Computed values

Q: What does derived from the RPA on formation and cohesion (on PBEsol's orbitals) give for B2 ScZn?
A: The RPA-calculated compound formation energy ΔE_f per Zn is -0.80 eV.